Calculated properties

With PBE0, we obtain for WO3 (Pbcm) a calculated widest gap near the Fermi level of 3.415 eV and a calculated gap between filled and empty levels of 3.415 eV. When WO3 (P21/c) is measured, the band gap is 2.76 eV.
With PBEsol, we obtain for the (101) surface plane of tetragonal Hf4FePt (P4/mcc) (8.3 Å film) a density of states within about 0.2 eV of the Fermi level of 1.096 states/eV per atom.
Calculations on tetragonal CuInSnTe4 (I-4) with PET-MAD-S 1.6+D3(BJ) (machine-learned potential) yield an energy of formation of -0.28 eV per atom.
With r²SCAN+SOC, we obtain for hexagonal Y6AlTe2 (P-62m) a density of states within about 0.2 eV of the Fermi level of 1.386 states/eV per atom.
With PBEsol, we obtain for the (100) surface plane of tetragonal CuHg2BS4 (I-4) (5.4 Å film) a surface energy of 0.56 J/m².
With HISS+SOC, we obtain for the (100) surface plane of orthorhombic Ag2SnS2Se (Cmc21) (6.1 Å film) an electron affinity of 3.70 eV.
With r²SCAN+rVV10, we obtain for a neutral Co-on-Au antisite in Sr2CoAuN (P4/mmm) (30-atom cell, from the pure elements) (remark: doubtful: it includes the strain energy of another functional's geometry) a defect formation energy of 2.34 eV.
With N12, we obtain for monoclinic LaSeS (Cm) a volume of 27.1 Å³ per atom.
With PBEsol+U, we obtain for the (010) surface plane of monoclinic potassium tetrafluoromanganate(III) (P21/c) (3.8 Å film) a net moment of 0.67 μB per atom.
With MACE-MPA-0 (machine-learned potential), we obtain for ThNpO2Se2 (Imma) a transverse speed of sound in a polycrystal of 2.095 km/s and an elastic Debye temperature of 263.6 K.
With MS1, we obtain for the (100) surface of SnSe3 (P21/m) (16.8 Å film) a surface energy of 0.13 J/m².
Calculations on Cd_Ga (site 1 of 4) in rhombohedral InGa4NAs4 (R3m) (1 in 16) with r²SCAN yield a substitution energy of 1.37 eV.
Calculations on Mn_Cd (site 2 of 4) in monoclinic Mg2Cd4S5Se (Cm) (1 in 12) with BEEF-vdW yield a net spin moment of the cell of 5.001 μB and a largest spin moment on one atom of 4.302 μB.
With PBEsol, we obtain for P_N in rhombohedral Ti5C4N (R-3m) (1 in 4) a density of states within about 0.4 eV of the Fermi level of 0.226 states/eV per atom.
Calculations on the (100) surface plane of tetragonal MnCoNi2 (I4/mmm) (6.9 Å film) with PBEsol yield a net moment of 1.48 μB per atom.
With r²SCAN, we obtain for a neutral Ge-on-Ti antisite (11-fold site) in Ti5Ge2Sb (I4/mcm) (32-atom cell) a density of states within about 0.4 eV of the Fermi level of 0.863 states/eV per atom.
With HISS, we obtain for the (100) surface of LiCl2 (P-1) (14.0 Å film) a calculated smallest direct gap of 5.114 eV.
Calculations on the (001) surface plane of orthorhombic YScIr (Pnma) (12.8 Å film) with r²SCAN yield a calculated band gap of 0.00 eV.
Calculations on the (101) surface plane of tetragonal RhAuIn4 (P4/mmm) (7.4 Å film) with r²SCAN+SOC yield a work function of 4.16 eV.
Calculations on tetragonal Nb6ON5 (I4/mmm) with MACE-MPA-0 (machine-learned potential) yield an elastic Debye temperature of 576.7 K.
Calculations on monoclinic HfZr2S2Te2Se2 (Cm) with HSE12s (remark: doubtful: it includes the strain energy of another functional's geometry) yield an energy of mixing from HfZr2S2Se4 and HfZr2S2Te4 in the Cm structure of 5.209 meV/atom.
Calculations on a 2D sheet of monoclinic SnMoSe4 (Cm) (2 layers) with HSE06 yield a work function of 5.65 eV.
Calculations on Fe_Cr (12-fold site) in cubic Cr23C6 (Fm-3m) (1 in 23) with MACE-MPA-0 (machine-learned potential) yield a substitution energy of 0.10 eV.
With sX-LDA, we obtain for the (110) surface of Ba2ZnSn (Fm-3m) (11.6 Å film) a work function of 2.74 eV.
Calculations on tetragonal VNbO4 (I41/a) with PBEsol yield an energy of formation of -2.46 eV per atom.
With r²SCAN, we obtain for Ge_Co in CaF2-type cobalt disilicide (1 in 8) a lattice constant a of 5.379 Å, a mean distance from the doped site to its 8 nearest neighbours of 2.521 Å and a change in volume per atom of 3.676 %.
Calculations on the (11-20) surface plane of trigonal Fe3Co2Ni (P3m1) (3.7 Å film) with PBEsol (remark: not the ground state) yield a net moment of 2.07 μB per atom.
With CAM-B3LYP, we obtain for a neutral O vacancy (1-fold site) in KInW2O8 (P-3m1) (36-atom cell) a calculated gap between filled and empty levels of 6.430 eV.
With optB88-vdW, we obtain for the (11-20) surface plane of trigonal HgAs2 (P-3m1) (11.1 Å film) a calculated band gap of 0.00 eV.
Calculations on Zn_Li in hexagonal LiBa2CuP2 (P-6m2) (1 in 4) with HSE06 (remark: doubtful: it includes the strain energy of another functional's geometry) yield a substitution energy of 0.83 eV.
Calculations on orthorhombic Au6CuAl2 (Fmmm) with r²SCAN yield a volume of 16.2 Å³ per atom.
With PBEsol, we obtain for Cd substituting for In in InPO4 (I41/amd) (1 in 6) (remark: doubtful: the moment doesn't fit the electron count, so bands are partly filled on this k-mesh) a calculated widest gap near the Fermi level of 2.999 eV and a calculated gap between filled and empty levels of 0.000 eV. In experiments on undoped InPO4 (orthorhombic, Cmcm), the band gap is 4.5 eV.